{"compound": "low-density amorphous structure of InGaZnO₄ at 5.53 grams per cubic centimetre", "system": "O atom (bonded to 1 Ga and 3 Zn; 3.94 Å from the defect) at an O vacancy holding one H (charge +1; as H on metal; the missing O was bonded to 1 In, 1 Ga and 1 Zn; nearest metals Ga at 1.7 Å, Zn at 2.0 Å, In at 2.3 Å, Ga at 2.8 Å and Ga at 3.3 Å)", "method": "HSE06 on r2SCAN geometries", "remark": "such values missed their lab check; a learned potential made the glass; includes a lasting rearrangement of the glass", "¹⁷O NMR quadrupolar coupling parameter C_Q [MHz]": -4.16}